{"compound": "Hg₂MgSe₄Zn", "space_group": "No. 115", "method": "GGA-PBEsol", "relative energy vs. Pmm2 ordering [meV atom⁻¹]": -0.847}
{"compound": "In3AlP2As2", "space_group": "Fmm2", "system": "Amm2 order with 50% unlike pairs", "method": "r²SCAN", "relative energy vs. Pmm2 ordering [meV atom⁻¹]": -6.707}
{"compound": "Co2NiPtGe2Si2", "space_group": "I4mm", "method": "MACE-MPA-0 (machine-learned potential)", "remark": "doubtful", "relative energy vs. Pmm2 ordering [meV atom⁻¹]": 2.317}
{"compound": "Al₃AsIn₃P₃Sb₂", "space_group": "No. 39", "method": "PBE+D4", "remark": "doubtful: it includes the strain energy of another functional's geometry", "relative energy vs. Pmm2 ordering [meV atom⁻¹]": -11.19}
{"compound": "Al₂AsGaInP₃", "space_group": "No. 38", "system": "ordered Amm2 structure with 100% unlike-atom pairs", "method": "DFT-LDA", "remark": "doubtful: it includes the strain energy of another functional's geometry", "relative energy vs. Pmm2 ordering [meV atom⁻¹]": -1.547}
{"compound": "Ga4AsSb3", "space_group": "Amm2", "system": "Amm2 order with 42% unlike pairs", "method": "MACE-MPA-0 (machine-learned potential)", "relative energy vs. Pmm2 ordering [meV atom⁻¹]": 3.967}
{"compound": "Sn3GeO8", "space_group": "Pmmm", "method": "GGA-PBEsol", "remark": "doubtful: it includes the strain energy of another functional's geometry", "relative energy vs. Pmm2 ordering [meV atom⁻¹]": 11.73}
{"compound": "As₂In₄PSb", "space_group": "No. 38", "method": "GGA-PBE", "relative energy vs. Pmm2 ordering [meV atom⁻¹]": 10.16}